First-principles data

Crystal & Case & Functional & Remark & C_Q (e²qQ/h) of ⁶⁷Zn [MHz] \\
\hline
amorphous InGaZnO4 of low density (4.75 g/cm³) & Zn atom (bonded to 3 O and 1 H; to 4 O without the defect; 1.88 Å from the defect) at an O vacancy holding two H (charge 0; as two H on metals; the missing O was bonded to 2 In, 1 Ga and 1 Zn; nearest metals In at 2.0 Å, Ga at 2.3 Å, In at 2.5 Å, Zn at 2.5 Å and Zn at 3.4 Å) & HSE06 on r2SCAN geometries & such values missed their lab check; a learned potential made the glass & 31.4 \\